First-principles data

Crystal, Space group, Case, Method, Remark, Result
F5NaORb2V, No. 107, temperature: 300, Boltzmann equation in r²SCAN+U, without scattering by spins, "average lattice thermal conductivity at room temperature (r2SCAN+U) 1.93 W/m-K; lowest directional κ_L at room temperature (r2SCAN+U, phonon BTE) 1.91 W/m-K; ratio of κ_ph along the most conductive direction to that along the least conductive (300 K, Boltzmann equation, r²SCAN+U) 1.02"
Tl5Pb4, I4/mmm, -, "the Boltzmann equation for a metal (on r²SCAN's electron-phonon coupling, with PBEsol's spin-orbit correction)", -, "r2SCAN electron mean free path at room temperature, including any spin-orbit correction 2.9 nm; r2SCAN electron-phonon resistivity at room temperature, SOC-corrected where applicable 70.13 μΩ-cm; r2SCAN square-wire resistivity ρ (w = 8 nm, T = 300 K, any SOC correction included) 78.1 μΩ-cm; electron transport relaxation time τ_tr at room temperature (Drude model, r2SCAN, incl. any SOC correction) 2.7 fs; ρ_max/ρ_min over crystal directions 1.29; phonon contribution to the resistivity at room temperature along the best-conducting axis 59.56 μΩ-cm"
BeHg2Te3, No. 36, temperature: 300, GGA-PBEsol, -, "phonon contribution to the thermal conductivity along c at room temperature (Peierls–Boltzmann equation, GGA-PBEsol) 1.36 W/m-K"
MgPd2, No. 62, -, isotropic Eliashberg theory in r²SCAN, -, r2SCAN superconducting transition temperature from isotropic Eliashberg theory 0.0 K